r²SCAN, against HSE06's band edges gives Na on Sr's site in Sr3Ga2O6 in I4/mmm a deepest defect transition level, from the nearer of the VBM and CBM of 0.59 eV and an acceptor energy level E_A measured from the top of the valence band of 0.59 eV.